Formula	Symmetry	Case	Theory	Average outward displacement of the defect's nearest neighbors [Å]	Maximum host-atom displacement [Å]
MgAlB4	Immm, #71	neutral B-site vacancy, 24-atom simulation cell	DFT-r2SCAN	0.127	0.169